First-principles data

With ωB97X-D3(BJ), we obtain for gaseous SiCl3(dmae) (name: trichloro(2-dimethylaminoethoxy)silane) a largest ∠Cl–Si–N of 172 degrees, a smallest Cl–Si–O bond angle of 105 degrees, a largest ∠Cl–Si–O of 115 degrees and a N-Si-O bond angle of 68 degrees.